Simulation summary

According to SCAN+rVV10, the (001) surface of InGa₂AlS₆ (space group C2/c, no. 15) (9.3 Å thick film) has an ionisation energy of 6.77 eV.

According to SevenNet-l3i5 (machine-learned potential), Sb4Se3Te3 (space group Immm) has a formation energy from the elements of -0.05 eV/atom.

At the HSE06 level, Y₄GaAu₃ (space group Cm, no. 8) shows a density of states N(E) averaged over approximately E_F ± 0.4 eV of 0.495 states/eV per atom.

According to PBEsol, NiPdPt₂Sn₂ (space group Pm, no. 6) has an atomic volume of 16.4 A^3/atom.

At the PET-OMat-S (machine-learned potential) level, the (101) surface of NiCu₄Al₅ (space group P4/mmm, no. 123) (11.6 Å thick film) shows a surface energy per unit area of 1.40 J/m².

According to HSE06, AuAgIn₄ (space group P4/mmm, no. 123) has a density of states N(E) averaged over approximately E_F ± 0.4 eV of 0.294 states/eV per atom.

According to PBEsol, Mg₃NiPd₂Ga₃ (space group P6̄2m, no. 189) has an atomic volume of 15.5 A^3/atom.

At the HSE06 level, a neutral sulfur antisite on the tin site in Cu₂ZnSnS₄ (space group P4̄2c, no. 112) (32-atom cell, chemical potentials of the pure elements) (remark: doubtful: it includes the strain energy of another functional's geometry) shows an E_f of 4.19 eV.

At the PBEsol level, Mo substituting for Cr (12-fold site) in Cr5P4 (space group I4/m) (1 in 15) shows a density of states N(E) averaged over approximately E_F ± 0.4 eV of 0.586 states/eV per atom.

According to HSE06, the neutral yttrium vacancy in MgYAu₂ (space group P4/mmm, no. 123) (32-atom host supercell) has a density of states N(E) averaged over approximately E_F ± 0.4 eV of 0.386 states/eV per atom.

According to BEEF-vdW, Se substituting for As (next to 3 Ga and 1 In) in InGa3N2As2 (space group Pm) (1 in 8) (remark: doubtful: it includes the strain energy of another functional's geometry) has a substitution energy of -0.65 eV.

According to PBEsol, a thin film exposing the (110) face of GdCu₂In (~9 Å thick, outermost Gd replaced by Ti) has a work function of 4.36 eV.

According to HSE06, the (110) surface of Rb₂KOCl (space group Cmcm, no. 63) (15.8 Å thick film) has a mean nearest-neighbour distance of 2.756 angstrom, a height difference between the highest and lowest nuclei in the film of 14.39 angstrom and a minimum interatomic distance of 2.527 angstrom.

At the HLE16 level, the neutral thallium vacancy in MgTlF₃ fluoroperovskite (40-atom host supercell) (remark: doubtful) shows a total spin moment m_s of the cell of 0.413 μB and a max. atomic spin moment m_s of 0.073 μB.

At the PBEsol+DMFT level, indium at the magnesium position in Mg₃RhPd₂Ga₃ (space group P6̄2m, no. 189) (1/9 substitution) shows a max. long-lived d moment (PM state) of 0.075 μB and a max. d-shell μ_inst of 1.129 μB.

At the LDA level, a neutral Fe vacancy in LaFeSi3 (space group I4mm) (25-atom cell) shows a density of states N(E) averaged over approximately E_F ± 0.4 eV of 0.446 states/eV per atom.

According to LDA, a thin film exposing the (100) face of CrRh₈ (thickness ≈ 8 Å, indexed as {110} in the underlying cubic cell) has a work function of 4.84 eV.

At the r²SCAN level, hafnium at the scandium position (6-fold site) in Sc₈C₃NS₃ (space group R3̄m, no. 166) (1/16 substitution) shows a substitution energy of 0.04 eV.

At the PBEsol level, CsCl-type RuAl shows a density of states N(E) averaged over approximately E_F ± 0.4 eV of 0.760 states/eV per atom.

At the HSE06 level, chlorine at the oxygen position in pyrite-type PbO₂ (space group Pa3̄, no. 205) (1/16 substitution) (remark: doubtful: it includes the strain energy of another functional's geometry) shows a substitution energy of 1.35 eV.

At the r²SCAN level, the neutral gallium vacancy in YbGa₂Al₂ (space group I4/mmm, no. 139) (25-atom cell, chemical potentials of the pure elements) (remark: doubtful) shows an E_f of 0.78 eV.

As measured, MnO (Fm-3m) has an ordered moment of 4.8 μB (for Mn). At the LDA level, MnO (space group P-62m) shows a density of states N(E) averaged over approximately E_F ± 0.4 eV of 1.046 states/eV per atom and a max. atomic spin moment m_s of 3.933 μB.

According to r²SCAN, the neutral gallium vacancy (site 2 of 2) in Ga₂Al₂BAs₅ (space group R3m, no. 160) (40-atom host supercell) has an average nearest-neighbor outward relaxation at the defect site of -0.151 angstrom and a maximum change in position of a host atom of 0.250 angstrom.

At the BEEF-vdW level, aluminum at the gallium position in Ca₂Pt₂Ga (space group P1̄, no. 2) (1/6 substitution) (remark: doubtful: it includes the strain energy of another functional's geometry) shows a substitution energy of -0.20 eV.

At the r²SCAN level, the (100) surface of Cd₃S₂Te (space group Imm2, no. 44) (6.4 Å thick film) shows a CBM depth below vacuum of 3.82 eV.

At the HSE06 level, ScAgTe2O8 (space group Cmmm) (remark: doubtful: it includes the strain energy of another functional's geometry) shows a formation energy from the elements of -1.35 eV/atom.

According to rVV10, tin at the antimony position (next to 6 Se) in ScSbSe₂Te (space group P1, no. 1) (1/6 substitution) has an a of 4.048 angstrom, a lattice parameter b of 7.151 angstrom, a c lattice constant of 10.09 angstrom, a doped-site bond distance d_avg, averaged over the 6 nearest neighbours of 2.935 angstrom and a relative change in mean atomic volume of -0.374 %.

According to r²SCAN+rVV10, germanium at the aluminum position in zinc blende AlSb (1/27 substitution) (remark: doubtful) has a substitution energy of 1.37 eV.

According to WC, indium at the mercury position in SrHgO₂ (space group R3̄m, no. 166) (1/7 substitution) has a total spin moment m_s of the cell of 0.935 μB and a max. atomic spin moment m_s of 0.267 μB.

At the LDA level, a two-dimensional structure of ZrOTe (space group P4/nmm, no. 129) (layer count 1) (remark: doubtful: it includes the strain energy of another functional's geometry) shows a formation energy from the elements of -2.34 eV/atom.

At the PET-OMat-S (machine-learned potential) level, Se substituting for Sb in Ga3NPSb (space group C2) (1 in 5) shows a substitution energy of -1.12 eV.

According to LDA, silicon at the gallium position in GaGeO₃ (space group P3̄1m, no. 162) (1/6 substitution) has a substitution energy of -0.84 eV.